Simulation summary

| Crystal | System | Method | Remark | Arrhenius activation energy of molecular desorption (250 °C) [eV] | Log10 of the rate constant of molecular desorption in s⁻¹ (150 °C) | Log10 of the rate constant of molecular desorption in s⁻¹ (250 °C) | Log10 of the rate constant of molecular desorption in s⁻¹ (350 °C) | Log10 of the rate constant of molecular desorption in s⁻¹ (450 °C) |
|---|---|---|---|---|---|---|---|---|
| non-crystalline HfO2 with an areal fluorine density of 6.7 atoms nm⁻² | tricarbonyl(trimethylenemethane)ruthenium adsorbed, 1.19 nm² cell | transition-state theory on HSE06-D3(BJ)//r²SCAN+rVV10 | not checked against measurements; one patch of a glass that a learned potential made; the slab has a lower form | 1.03 | 5.4 | 7.8 | 9.3 | 10.5 |